Calculated properties

formula & symmetry & theory & remark & result \\
\hline
Ta$_{2}$Ba$_{2}$O$_{7}$ & C2/m, no. 12 & r²SCAN & - & hole mass (harmonic mean over directions) 1.847 m_e \\
LaLuCu2O2Se2 & P4mm & PBEsol+U & - & hole mass (harmonic mean over directions) 0.460 m_e \\
GaPSSe3 & P1 & AM05 & - & hole mass (harmonic mean over directions) 0.716 m_e; shear modulus (Hill average) 14.19 GPa; Young's modulus (Hill average) 34.87 GPa; Poisson's ratio (Hill average) 0.228; longitudinal speed of sound in a polycrystal 3.157 km/s \\
TlS3Cl & R3m & r²SCAN & doubtful & hole mass (harmonic mean over directions) 2.792 m_e \\